| crystal | symmetry | functional | theoretical Eg [eV] | experimental value |
|---|---|---|---|---|
| SnO | P63mc | r²SCAN+rVV10+SOC | 1.30 | SnO (P4/nmm): band gap 0.7 eV (indirect, approximate) |